Simulation summary

ordered Hf<sub>0.5</sub>Zr<sub>0.5</sub>O<sub>2</sub> [Pc, No. 7], yttrium replacing zirconium complexed with tungsten replacing hafnium, polar orthorhombic phase, Hf and Zr in alternate (001) planes, charge -1, spin 1, about C1 symmetry, nucleus: Hf with 7 O at 2.03 to 2.26 Å, 3.48 Å from the atom with the most spin; PBEsol on HSE06 geometries; spin density integrated over the atom's Voronoi cell: 0.005 electrons
Ga on As's site near the interface of Al2O3 on cation-terminated In0.5Ga0.5As(001), 2.6 Å into the In0.5Ga0.5As from interface 1, the upper cation-terminated (001) face of In0.5Ga0.5As against Al2O3, at a site bonded to 2 Ga + 2 In, Fermi level at the VBM of In0.5Ga0.5As, against α-Ga and grey As; HSE06 (remark: one site in one model; includes a wider rearrangement of the stack; a hybrid's energy for a metal is a doubtful reference; not checked against measurements); defect formation energy E<sub>f</sub> for q = -1: 2.43 eV
extra hydrogen atom in an interstitial position near the boundary between HfO<sub>2</sub> (amorphous) and WSe<sub>2</sub> (monolayer), 0.4 Å into the monolayer WSe2 from interface 2, bonded to 1 O at charge +1, bonded to 2 Hf at charge -1, Fermi level at the VBM of monolayer WSe2, against H2 molecules; HISS (remark: one site in one model; its depth differs with its charge; not checked against measurements); defect formation energy E<sub>f</sub> for q = -1: 2.31 eV
bare, unpassivated (111) Cu<sub>2</sub>O, Zn atom (in C2H5Zn; bonded to C, and to 2 O and Cu of the surface) of reacted ZnEt2 (split into C2H5Zn (on Cu and O) and C2H5O (with O from the slab, with no bond to the surface)), 0.81 nm⁻² coverage; PBEsol ΔSCF on r2SCAN+rVV10 geometries (remark: its lab check passed, but had no case like this; another termination may be more stable; the surface is metastable, as it has a lower form; includes a rearrangement of the slab; its calibration, in a metal, may not carry over; other products may be lower); binding energy E<sub>b</sub> of the zinc 2p3/2 level with respect to the vacuum level of the surface without adsorbates (calibrated to one measured line): 1026.91 eV
near-interface Si-N bond (regular, non-defective) in Si<sub>3</sub>N<sub>4</sub> on polar-face Al<sub>0.25</sub>Ga<sub>0.75</sub>N, 1.1 Å into the amorphous Si3N4 from interface 2, the N face, (000-1), of Al0.25Ga0.75N against Si3N4, total charge 0, reaction: Si-N + H2O → Si-OH + H-N; r2SCAN+rVV10 + transition-state theory with a kT/h prefactor (remark: one path at one site in one model; the bonds that change differ from those named; an end point may not be fully relaxed; may include a change elsewhere in the stack; more than one step, with one saddle converged; not checked against measurements); base-10 logarithm of the zero-point-corrected forward rate in s⁻¹ at 125 °C: -11.3; base-10 logarithm of the zero-point-corrected forward rate in s⁻¹ at 400 °C: -1.2
β-Ga<sub>2</sub>O<sub>3</sub> [C2/m, No. 12], gallium vacancy complexed with indium replacing gallium, charge -2, spin 1/2, on the Ga site with 4 O at a mean 1.84 Å and the Ga site with 6 O at a mean 2.00 Å, about Cs symmetry, nucleus: Ga with 6 O at 1.91 to 2.11 Å, 1.97 Å from the atom with the most spin, mean of 2 alike; HSE06 (remark: the isotropic part lacks core polarization); principal value of A(⁶⁹Ga) closest to zero: -84.1 MHz; ⁶⁹Ga A-tensor eigenvalue of intermediate magnitude: -84.7 MHz; largest-magnitude principal value of the ⁶⁹Ga hyperfine tensor: -86.4 MHz
monoclinic ZrO<sub>2</sub> [P2<sub>1</sub>/c, No. 14], yttrium replacing zirconium, total magnetic moment 2 μB for q = +1 and 1 μB for q = 0, metastable configuration at q = +1; HISS (remark: the same atoms are lower as another defect; the host also self-traps holes; such values missed their lab check); Franck-Condon photoionization energy for hole release from charge +1: 2.18 eV
ferroelectric t-PbZr<sub>0.5</sub>Ti<sub>0.5</sub>O<sub>3</sub>(001) (P4mm) between (001)-oriented vanadium plates with no voltage across them, 17 cation planes thick, ending in (Zr,Ti)O2, ordered alloy, bcc V strained to fit the film, abrupt single-domain model; spin-polarized r2SCAN+rVV10 on geometries relaxed without spin (remark: the same calculation in r2SCAN+rVV10 missed its lab check; the electrode is strained by up to 5.3%; carriers spilled into the film in r2SCAN+rVV10, so barriers and fields reflect a pinned band edge, not the interface; electrons in the film probably pin an interface's barrier; includes any change in the interface's bonding); switching-induced shift of the electron injection barrier (P away from minus toward the electrode): 0.27 eV
4H-SiC, oxygen replacing carbon complexed with nitrogen replacing carbon, hexagonal and quasi-cubic C sites, net spin 1 μB at charge 0 and 0 μB at charge -1, metastable configuration at charge -1; r²SCAN (remark: one charge is never the lowest (negative U); one charge would lose its carrier to a band; from an extrapolated curve; such barriers missed their lab check, and real ones can be far lower); classical h⁺ capture barrier (CCD curve crossing, q<sub>initial</sub> = -1): 1.30 eV
polar orthorhombic (Pca21) Hf<sub>0.5</sub>Zr<sub>0.5</sub>O<sub>2</sub> with Gd on 12.5% of the cation sites and compensating vacancies on 3.12% of the O sites, +2% biaxially strained (111) film, disorder represented by a single Hf<sub>14</sub>Zr<sub>14</sub>Gd<sub>4</sub>O<sub>62</sub> SQS, concerted polarization flip via Pbcm as the oxygens pass between cations from one side of their plane to the other; r2SCAN+rVV10 (remark: this method missed its lab check; the polar phase is strongly distorted; real films switch at far lower fields); E<sub>c</sub>,int from the path's maximum slope, forward direction: 21.8 MV/cm; backward intrinsic coercive field (maximum-slope estimate from the switching path): 31.0 MV/cm
initially bare Mo(110), then modified (added Cl: 7.2 per nm²), recoil ejection of Cl from the surface, kick along the outward normal to the Cl atom, which has 3 Cl-Mo bonds to the surface and is outermost, 0.84 nm² cell at 0 K, one trajectory after a recoil of 4.51 eV; r2SCAN molecular dynamics (remark: the fragment may still share charge with the slab where its flight was stopped); site-projected magnetic moment of the Cl (atomic spheres) at 10.47 fs: 0.00 Bohr magnetons; site-projected magnetic moment of the Cl (atomic spheres) at 22.95 fs: 0.00 Bohr magnetons; site-projected magnetic moment of the Cl (atomic spheres) at 37.62 fs: 0.00 Bohr magnetons; site-projected magnetic moment of the Cl (atomic spheres) at 51.96 fs: 0.00 Bohr magnetons; site-projected magnetic moment of the Cl (atomic spheres) at 71.99 fs: 0.00 Bohr magnetons; site-projected magnetic moment of the Cl (atomic spheres) at 94.9 fs: 0.00 Bohr magnetons
diamond-cubic Ge [Fd-3m], Hg on Ge's site, at the measured lattice, charge -1, spin 1/2, about Cs symmetry, nucleus: Ge with 3 Ge at 2.42 to 2.43 Å and 1 Hg at 2.50 Å, 4.13 Å from the atom with the most spin; PBEsol on HSE06 geometries (remark: probably depends on the cell's size; sensitive to the k-mesh; rough, as it's sensitive to the k-mesh; the isotropic part lacks core polarization); isotropic hyperfine coupling A<sub>iso</sub> of the ⁷³Ge nucleus: 2.42 MHz; ⁷³Ge anisotropic hf coupling A<sub>aniso</sub> (A∥ = A<sub>iso</sub> + 2A_aniso): -0.32 MHz
bare monoclinic HfO2(001), surface Hf atom (bonded to 6 O; 0.8 Å below the adsorbate-free surface's top heavy atom) beside intact adsorbed B2H6, coverage 0.95 per nm²; r2SCAN on r2SCAN+rVV10 geometries (remark: the surface is metastable, as it has a lower form; at best metastable, as a reacted form is lower; a bond of the surface opens); ground-state partial charge on Hf from Bader analysis: 2.65 e; Bader charge of Hf with the core hole (hole charge included): 2.78 e
anatase TiO2 [I41/amd], Ni on Ti's site, charge +1, spin 1/2, about Cs symmetry, nucleus: Ni with 6 O at 1.84 to 1.88 Å, part of the defect, 1.84 Å from the atom with the most spin; DD-PBE0 on HSE06 geometries (remark: a lower, rearranged state exists); spin density integrated over the atom's Voronoi cell: -0.001 electrons
the aqueous oxidation of the Si-C bond of Si(OH)F2-CH2SiH3 (a cluster model of SiC or SiCO) by peracetic acid, 3 further explicit waters, etchant at 1 mol/L, multistep oxidation; ωB97M-V/SMD//B3LYP-D4 (remark: this method missed its lab check; probably too high, as this functional overestimates saddles with a long O-O bond); effective activation Gibbs energy at 25 °C (maximum rise above the lowest preceding minimum, reactants included): 123.6 kJ mol⁻¹; log₁₀(k<sub>TST</sub>/s⁻¹) per bond (25 °C, [etchant] = 1 M): -8.9; log10 of the bimolecular Eyring rate constant per bond (L mol⁻¹ s⁻¹, 25 °C, dilute limit): -8.9
MgO [Fm-3m], Pb on Mg's site, charge 0, atom: Pb with 6 O at 2.33 to 2.34 Å, part of the defect; HSE06 ΔSCF on r2SCAN geometries (remark: such values missed their lab check, which had only other elements; the frozen core may make Pb's shifts too large); Pb 4f XPS chemical shift vs. Pb on the Mg site (q = +2): -2.63 eV
hydrogenated amorphous SiCN with 21 atomic percent hydrogen (simulated as Si<sub>46</sub>N<sub>32</sub>C<sub>26</sub>H<sub>28</sub>), reaction Si-C + HCl → Si-Cl + H-C of one molecule with one Si-C bond, at one 1.96 Å bond picked for a low transition state and as typical, with the attacked Si bonded to 2 N and 2 C, and the leaving C to 1 H and 3 Si at angles of 106°, 114° and 120° to the bond, at the transition state; r2SCAN+rVV10 (remark: the glass is a bond-switching model); imaginary-mode wavenumber with the rest of the host held rigid: 736 1/cm; separation between the Si under attack and the departing C: 2.24 Å; Si–Cl_mol distance at the attacked Si: 3.11 Å; Cl–H distance (Cl from the molecule, H the transferred atom): 1.72 Å; separation between the departing carbon and the hydrogen being transferred: 1.33 Å
ordered In<sub>0.25</sub>Al<sub>0.75</sub>As [P-43m, No. 215], platinum replacing indium, ordered compound, μ<sub>i</sub> set to the pure elements; r2SCAN with HSE06 band edges (remark: not checked against measurements); formation energy ΔE<sub>f</sub> with the Fermi level at the center of the bandgap: 2.06 eV; q minimizing the formation energy E<sub>f</sub>(q) at E<sub>F</sub> = E<sub>g</sub>/2 above the VBM: 0.00 e
aqueous conversion of [Ni(HO2)(H2O2)(O2)(H2O)3] (octahedral, quartet, ligand bound by 2 O and 1 OH, protonated at O ×2 and coordinated O) to [Ni(HO2)(H2O2)(O2)(H2O)2] (square pyramidal, doublet, ligand bound by 2 O and 1 OH, protonated at O ×2 and coordinated O), balanced by liquid water; ligand, in any protonation state: peroxide; ωB97M-V/SMD//B3LYP-D4 with no outer waters (remark: not checked against measurements; a ligand is largely a radical, so the oxidation state is only formal); standard Gibbs free energy change at 25 °C: 30.4 kJ mol⁻¹
reaction H<sub>2</sub>* → 2 H* on Al-terminated Al<sub>3</sub>Ti(110) precovered with 8.6 I per nm², slab cell with a surface area of 1.4 nm²; r2SCAN+rVV10//rev-vdW-DF2 (remark: not checked against measurements; the surface itself rearranges; the layer rearranges into a lower form than its reference; an adsorbed state may be short-lived; the layer has a lower arrangement that the search missed; the search may have missed a lower arrangement of the layer; may include a further rebuilding of the surface); ΔE<sub>rxn</sub> (species adsorbed separately): -0.62 eV
oxygen vacancy (V_O) close to the interface between amorphous La<sub>2</sub>O<sub>3</sub> and amorphous HfO<sub>2</sub>, 5.4 Å into the amorphous HfO2 from interface 1, total charge +1, reaction: H in the O vacancy → the vacancy + H on a nearby anion; r2SCAN + harmonic transition-state theory (remark: one path at one site in one model; a higher saddle may be missing; only H's modes are counted; no tunnelling; not checked against measurements); forward H/D kinetic isotope effect at 125 °C: 0.7; forward H/D kinetic isotope effect at 400 °C: 1.0; ratio of reverse rate constants for H and D, k<sub>r</sub>(H)/k<sub>r</sub>(D), at 125 °C: 1.4; ratio of reverse rate constants for H and D, k<sub>r</sub>(H)/k<sub>r</sub>(D), at 400 °C: 1.3
2H-MoS2 (P63/mmc) with As on 1.56% of the S sites (5.8×10²⁰ cm⁻³), bulk layered crystal, periodic array of neutral dopants, at the undoped r2SCAN+rVV10 lattice, no spin-orbit coupling; TASK on r2SCAN+rVV10 geometries (remark: the same calculation in HSE06 missed its lab check; the band edge that is followed isn't the host's outermost in this method); theoretical doping-induced band gap change between the host-like band edges: -0.052 eV
reaction IrCp(CO)2* → IrCp(CO)* + CO* on Ir(111) precovered with 5.6 CO per nm², slab cell with a surface area of 1.61 nm²; optB88-vdW//rev-vdW-DF2 (remark: the same calculation in rev-vdW-DF2 missed its lab check on clean surfaces' barriers; an adsorbate's ring lies on the surface, and has nearly left its metal); E<sub>a</sub> from the adsorbed reactant: 0.18 eV
decomposition of adsorbed Al(C<sub>2</sub>H<sub>5</sub>)F to adsorbed AlF and adsorbed C<sub>2</sub>H<sub>5</sub> on Al/Ru-terminated RuAl(110); harmonic transition-state theory on RPBE//rev-vdW-DF2; log10 k<sub>fwd</sub> (s⁻¹) at 200 °C: 9.6; log10 k<sub>fwd</sub> (s⁻¹) at 300 °C: 10.0; log10 k<sub>fwd</sub> (s⁻¹) at 400 °C: 10.3; lg(k<sub>rev</sub>/s⁻¹) at 300 °C, site-normalised, unit coverages: 8.7